{"formula": "AlBIn2P2Sb2", "sg": "#1", "xc": "PET-OMat-S (machine-learned potential)", "GH [GPa]": 35.94, "E_VRH [GPa]": 90.62, "Hill-averaged Poisson ratio": 0.261, "empirical-model Hv [GPa]": 5.426, "longitudinal wave speed cL in a polycrystal [km/s]": 4.775, "polycrystalline transverse sound velocity [km/s]": 2.716}
{"formula": "Rb2HgSiSe4", "sg": "I-42m", "xc": "DFT (PBEsol)", "GH [GPa]": 9.93, "E_VRH [GPa]": 25.95, "elastic stiffness coefficient c11 [GPa]": 37.51, "elastic stiffness coefficient c12 [GPa]": 12.90, "elastic stiffness coefficient c13 [GPa]": 8.85}
{"formula": "NbPd", "sg": "#123", "xc": "PET-OMAD-S (machine-learned potential)", "GH [GPa]": 85.15, "E_VRH [GPa]": 221.3, "elastic stiffness coefficient c11 [GPa]": 321.3, "elastic stiffness coefficient c12 [GPa]": 88.76, "elastic stiffness coefficient c13 [GPa]": 136.6, "elastic stiffness coefficient c33 [GPa]": 291.7}
{"formula": "C3Ge2Zr", "sg": "#44", "xc": "PET-OMat-S (machine-learned potential)", "GH [GPa]": 59.46, "E_VRH [GPa]": 157.1, "Hill-averaged Poisson ratio": 0.321, "longitudinal wave speed cL in a polycrystal [km/s]": 6.400, "polycrystalline transverse sound velocity [km/s]": 3.285, "θD from the mean sound velocity [K]": 457.9}